SnPt₆Cr (space group P4/mmm), 119Sn Mössbauer parameters
functional: r2SCAN meta-GGA
isomer shift against CaSnO3 or SnO2 (Sn): 1.34 mm/s
quadrupole splitting (Sn): -0.07 mm/s
field gradient Vzz (Sn): 0.88 ×10²¹ V/m²
field gradient's asymmetry (Sn): 0.00

Sn₂In₂CsBr₇ (space group Imm2), 119Sn Mössbauer parameters
functional: r2SCAN+rVV10
isomer shift against CaSnO3 or SnO2 (Sn): 3.76 mm/s
quadrupole splitting (Sn): 0.78 mm/s
field gradient Vzz (Sn): -9.23 ×10²¹ V/m²
field gradient's asymmetry (Sn): 0.30

MnSn2F6 (space group C2/c), 119Sn Mössbauer spectrum
functional: r2SCAN meta-GGA
isomer shift against CaSnO3 or SnO2 (Sn): 3.57 mm/s
quadrupole splitting (Sn): 2.09 mm/s
field gradient Vzz (Sn): -25.1 ×10²¹ V/m²
field gradient's asymmetry (Sn): 0.17

SnCa₂Se₄ (space group Pnma), 119Sn Mössbauer parameters
functional: r2SCAN+rVV10
isomer shift against CaSnO3 or SnO2 (Sn): 1.49 mm/s
quadrupole splitting (Sn): 0.23 mm/s
field gradient Vzz (Sn): -2.75 ×10²¹ V/m²
field gradient's asymmetry (Sn): 0.32

SnV₆As (space group Pm-3), 119Sn Mössbauer parameters
functional: r2SCAN meta-GGA
isomer shift against CaSnO3 or SnO2 (Sn): 1.43 mm/s
quadrupole splitting (Sn): 0.00 mm/s

Nb2NiSn (space group P4/mmm), 119Sn Mössbauer spectrum
functional: r2SCAN meta-GGA
isomer shift against CaSnO3 or SnO2 (Sn): 1.41 mm/s
quadrupole splitting (Sn): 1.00 mm/s
field gradient Vzz (Sn): -12.1 ×10²¹ V/m²
field gradient's asymmetry (Sn): 0.00

SnZnPd₆Ba₂ (space group C2/m), 119Sn Mössbauer parameters
functional: r2SCAN meta-GGA
isomer shift against CaSnO3 or SnO2 (Sn): 1.75 mm/s
quadrupole splitting (Sn): 1.70 mm/s
field gradient Vzz (Sn): -20.5 ×10²¹ V/m²
field gradient's asymmetry (Sn): 0.04

La3NiGa3Sn2 (space group P-62m), 119Sn Mössbauer spectrum
functional: r2SCAN meta-GGA
isomer shift against CaSnO3 or SnO2 (Sn): 2.06 mm/s
quadrupole splitting (Sn): 1.87 mm/s
field gradient Vzz (Sn): -22.6 ×10²¹ V/m²
field gradient's asymmetry (Sn): 0.00

SnGeOF₂ (space group C2/m), 119Sn Mössbauer parameters
functional: r2SCAN+rVV10
isomer shift against CaSnO3 or SnO2 (Sn): 3.29 mm/s
quadrupole splitting (Sn): 2.74 mm/s
field gradient Vzz (Sn): -32.3 ×10²¹ V/m²
field gradient's asymmetry (Sn): 0.38

K2TlSnBr6 (space group P21/c), 119Sn Mössbauer spectrum
functional: r2SCAN+rVV10
isomer shift against CaSnO3 or SnO2 (Sn): 2.88 mm/s
quadrupole splitting (Sn): -0.12 mm/s
field gradient Vzz (Sn): 1.42 ×10²¹ V/m²
field gradient's asymmetry (Sn): 0.38

stannite SnCdAg₂Se₄, 119Sn Mössbauer parameters
functional: r2SCAN+rVV10
isomer shift against CaSnO3 or SnO2 (Sn): 1.68 mm/s
quadrupole splitting (Sn): -0.04 mm/s
field gradient Vzz (Sn): 0.49 ×10²¹ V/m²
field gradient's asymmetry (Sn): 0.00

Sn₂Sb (space group I4/mmm), 119Sn Mössbauer parameters
functional: r2SCAN+rVV10
isomer shift against CaSnO3 or SnO2 (Sn): 3.00 mm/s
quadrupole splitting (Sn): 0.03 mm/s

SnZn₅Ce₂ (space group Cmcm), 119Sn Mössbauer parameters
functional: r2SCAN meta-GGA
isomer shift against CaSnO3 or SnO2 (Sn): 1.77 mm/s
quadrupole splitting (Sn): 0.69 mm/s
field gradient Vzz (Sn): -8.25 ×10²¹ V/m²
field gradient's asymmetry (Sn): 0.20

Sn₃Rh₉Y₃Ge₂ (space group P-62m), 119Sn Mössbauer parameters
functional: r2SCAN meta-GGA
isomer shift against CaSnO3 or SnO2 (Sn): 1.43 mm/s
quadrupole splitting (Sn): -0.24 mm/s
field gradient Vzz (Sn): 2.82 ×10²¹ V/m²
field gradient's asymmetry (Sn): 0.35

SnPd₂Ca₂ (space group Fdd2), 119Sn Mössbauer parameters
functional: r2SCAN meta-GGA
isomer shift against CaSnO3 or SnO2 (Sn): 1.68 mm/s
quadrupole splitting (Sn): -0.25 mm/s
field gradient Vzz (Sn): 2.73 ×10²¹ V/m²
field gradient's asymmetry (Sn): 0.85

Sn₂ZnMg₂ (space group Ibam), 119Sn Mössbauer parameters
functional: r2SCAN meta-GGA
isomer shift against CaSnO3 or SnO2 (Sn): 2.34 mm/s
quadrupole splitting (Sn): 0.45 mm/s
field gradient Vzz (Sn): -5.43 ×10²¹ V/m²
field gradient's asymmetry (Sn): 0.09

SnHgEuS₄ (space group Ama2), 119Sn Mössbauer parameters
functional: r2SCAN+rVV10
isomer shift against CaSnO3 or SnO2 (Sn): 1.47 mm/s
quadrupole splitting (Sn): 0.74 mm/s
field gradient Vzz (Sn): -8.42 ×10²¹ V/m²
field gradient's asymmetry (Sn): 0.63

SnBaGeO₅ (space group C2/c), 119Sn Mössbauer parameters
functional: r2SCAN meta-GGA
isomer shift against CaSnO3 or SnO2 (Sn): 0.10 mm/s
quadrupole splitting (Sn): 1.67 mm/s
field gradient Vzz (Sn): -19.1 ×10²¹ V/m²
field gradient's asymmetry (Sn): 0.57

SnAgY (space group P6₃mc), 119Sn Mössbauer parameters
functional: r2SCAN meta-GGA
isomer shift against CaSnO3 or SnO2 (Sn): 1.69 mm/s
quadrupole splitting (Sn): -0.50 mm/s
field gradient Vzz (Sn): 6.01 ×10²¹ V/m²
field gradient's asymmetry (Sn): 0.00

SnHfEuRaO₆ (space group F-43m), 119Sn Mössbauer parameters
functional: r2SCAN meta-GGA
isomer shift against CaSnO3 or SnO2 (Sn): 0.03 mm/s
quadrupole splitting (Sn): 0.00 mm/s

SnY₆Si₂Te₃ (space group C2/m), 119Sn Mössbauer parameters
functional: r2SCAN+rVV10
isomer shift against CaSnO3 or SnO2 (Sn): 1.93 mm/s
quadrupole splitting (Sn): -0.32 mm/s
field gradient Vzz (Sn): 3.80 ×10²¹ V/m²
field gradient's asymmetry (Sn): 0.34

Heusler SnPd₂Sc (space group Fm-3m), 119Sn Mössbauer parameters
functional: r2SCAN meta-GGA
isomer shift against CaSnO3 or SnO2 (Sn): 1.42 mm/s
quadrupole splitting (Sn): 0.00 mm/s

Ag4Au5Sn (space group P4/mmm), 119Sn Mössbauer spectrum
functional: r2SCAN meta-GGA
isomer shift against CaSnO3 or SnO2 (Sn): 2.57 mm/s
quadrupole splitting (Sn): 0.53 mm/s
field gradient Vzz (Sn): -6.41 ×10²¹ V/m²
field gradient's asymmetry (Sn): 0.00

SnYBa (space group P4/nmm), 119Sn Mössbauer parameters
functional: r2SCAN meta-GGA
isomer shift against CaSnO3 or SnO2 (Sn): 1.79 mm/s
quadrupole splitting (Sn): -0.26 mm/s
field gradient Vzz (Sn): 3.16 ×10²¹ V/m²
field gradient's asymmetry (Sn): 0.00